First-principles data

formula, symmetry, system, theory, remark, result
wurtzite ZnO, -, "As-for-O substitution, in its lowest form at each charge", hybrid DFT (HSE06), not checked against measurements, "defect relaxation volume in charge state +1 at EF = E_VBM 17.9 Å3; Ω_rel for q = +1 with EF at the conduction-band minimum 20.5 Å3; dE_f/dε_∥ ((001) biaxial strain, tension positive, charge state +1, EF = E_VBM) -215 meV/%; strain derivative of the defect formation energy for uniaxial stress along [100] (tensile strain positive), charge state +1, EF at the VBM, minimum over defect orientations -84 meV/%; strain coefficient of the formation energy (tension positive) for uniaxial loading along [100] with free lateral relaxation, most positive over orientations, charge +1, Fermi level at EV -49 meV/%"
Ni3Al, No. 221, "one F atom captured by the Al monovacancy, F next to 1 Al and 2 Ni, one Ni atom moved from its own site to a site of Al", DFT (r2SCAN), "run without spin, though r2SCAN would give the crystal moments; rough, from a coarse k-mesh", relaxation volume 1.6 Å3
GaAs, No. 216, "substitutional N on the As site at the (111) intrinsic stacking fault, charge 0", r2SCAN (VASP), -, V_rel (far from the fault) -28.9 Å3
C, Fd-3m, "Hg on C's site, in its lowest form at each charge", DD-r2SCAN, the spin is unsure, "relaxation volume in charge state 0 16.8 Å3; biaxial strain coefficient of the defect formation energy ((001) plane, tensile positive), lowest value over all orientations, charge state 0 -939 meV/%; largest (most positive or least negative) strain derivative of the formation energy among defect orientations, (001) biaxial tension, q = 0 -846 meV/%; strain derivative of the defect formation energy for uniaxial stress along [110] (tensile strain positive), charge state 0, minimum over defect orientations -547 meV/%; strain derivative of the defect formation energy for uniaxial stress along [110] (tensile strain positive), charge state 0, maximum over defect orientations -383 meV/%"
2H-AlN, -, "N interstitial, in its lowest form at each charge", DFT (r2SCAN), not checked against measurements, "defect relaxation volume in charge state +1 at EF = E_VBM 11.8 Å3; Ω_rel for q = +1 with EF at the conduction-band minimum 18.6 Å3; dE_f/dε_∥ ((001) biaxial strain, tension positive, charge state +1, EF = E_VBM) -143 meV/%; strain derivative of the defect formation energy for uniaxial stress along [100] (tensile strain positive), charge state +1, EF at the VBM, minimum over defect orientations -73 meV/%; strain coefficient of the formation energy (tension positive) for uniaxial loading along [100] with free lateral relaxation, most positive over orientations, charge +1, Fermi level at EV -6 meV/%"
4H-SiC, -, "complex formed by an O interstitial defect and a N interstitial defect, in its lowest form at each charge", DFT (r2SCAN), not checked against measurements, "defect relaxation volume in charge state -1 at EF = E_VBM 17.3 Å3; Ω_rel for q = -1 with EF at the conduction-band minimum 16.9 Å3; dE_f/dε_∥ ((001) biaxial strain, tension positive, charge state -1, EF = E_VBM) -392 meV/%; strain derivative of the defect formation energy for uniaxial stress along [100] (tensile strain positive), charge state -1, EF at the VBM, minimum over defect orientations -194 meV/%; strain coefficient of the formation energy (tension positive) for uniaxial loading along [100] with free lateral relaxation, most positive over orientations, charge -1, Fermi level at EV -82 meV/%"
HfO2, Pca21, "C on O's site, in its lowest form at each charge", hybrid DFT (HSE06), not checked against measurements, defect relaxation volume in charge state -1 at EF = E_VBM 5.1 Å3; Ω_rel for q = -1 with EF at the conduction-band minimum 3.7 Å3
corundum (Al2O3), -, "complex formed by a N-for-O substitution and a C-for-Al substitution, in its lowest form at each charge", hybrid DFT (HSE06), not checked against measurements, "relaxation volume in charge state 0 0.9 Å3; dE_f/dε for biaxial strain in the (001) plane, tension positive, q = 0 112 meV/%; strain derivative of the defect formation energy for uniaxial stress along [100] (tensile strain positive), charge state 0, minimum over defect orientations 24 meV/%; strain derivative of the defect formation energy for uniaxial stress along [100] (tensile strain positive), charge state 0, maximum over defect orientations 52 meV/%"
zircon-type HfSiO4, -, "Sn interstitial defect, in the lowest form on its migration path", DFT (PBEsol), a rival form or path lies close; not checked against measurements, defect relaxation volume in charge state +4 at EF = E_VBM 18.4 Å3; Ω_rel for q = +4 with EF at the conduction-band minimum 33.0 Å3
CuAu-I ordered In0.5Ga0.5As, -, "complex formed by a H interstitial defect and a Si-for-Ga substitution, an ordered alloy, in its lowest form at each charge", hybrid DFT (HSE06), not checked against measurements, "relaxation volume in charge state 0 -1.0 Å3; dE_f/dε for biaxial strain in the (001) plane, tension positive, q = 0 1 meV/%; minimum strain derivative of the defect formation energy over orientations, uniaxial tension along [100] of the tetragonal cell, charge state 0 -3 meV/%; max. dE_f/dε over orientations (uniaxial stress ∥ [100], tetragonal cell, tensile ε > 0, q = 0) 4 meV/%"
W, Im-3m, Nb on W's site, DFT (PBEsol), this method missed its lab check, "relaxation volume 1.5 Å3; strain derivative of the formation energy under tensile biaxial strain in the (110) plane -35 meV/%; slope of defect formation energy vs. axial tensile strain, uniaxial stress in the [100] direction -13 meV/%"
alpha-MoSi2, No. 139, B-for-Si substitution, RPBE, not checked against measurements, "relaxation volume -6.0 Å3; strain derivative of the formation energy under tensile biaxial strain in the (001) plane 164 meV/%; slope of defect formation energy vs. axial tensile strain, uniaxial stress in the [100] direction 62 meV/%"
zinc-blende AlAs, F-43m, "Co on Al's site, in its lowest form at each charge", DD-r2SCAN, not checked against measurements, "relaxation volume in charge state 0 -2.2 Å3; dE_f/dε for biaxial strain in the (001) plane, tension positive, q = 0 11 meV/%; strain derivative of the defect formation energy for uniaxial stress along [110] (tensile strain positive), charge state 0, minimum over defect orientations -16 meV/%; strain derivative of the defect formation energy for uniaxial stress along [110] (tensile strain positive), charge state 0, maximum over defect orientations 27 meV/%"
wurtzite GaN, P63mc, "Sr on Ga's site, in its lowest form at each charge", DD-r2SCAN, not checked against measurements, "relaxation volume in charge state 0 15.4 Å3; dE_f/dε for biaxial strain in the (001) plane, tension positive, q = 0 -337 meV/%; strain derivative of the defect formation energy for uniaxial stress along [100] (tensile strain positive), charge state 0, minimum over defect orientations -119 meV/%; strain derivative of the defect formation energy for uniaxial stress along [100] (tensile strain positive), charge state 0, maximum over defect orientations -102 meV/%"
Pd2Si, No. 189, "Pd interstitial, in an open site, not as a dumbbell, lowest such form found", DFT (r2SCAN), "the crystal distorts easily, so it may depend on the cell", point-defect relaxation volume from a 108-site supercell calculation 18.0 Å3; Bader charge of the Pd interstitial -0.41 e
Mo3Al, Pm-3n, "interstitial H, most stable site, H next to 3 Mo and 1 Al", DFT (r2SCAN), "rough, from a coarse k-mesh", relaxation volume 2.7 Å3